DFT results

r2SCAN meta-GGA run on CuMg7O8 in P4/mmm, (100) surface, ending in CuMg3O4 over Mg4O4 finished: work function = 3.82 eV
r2SCAN meta-GGA run on trigonal Mg₂Rh₃Te in #164, (0001) surface, outermost layer Mg, subsurface Rh finished: work function = 3.51 eV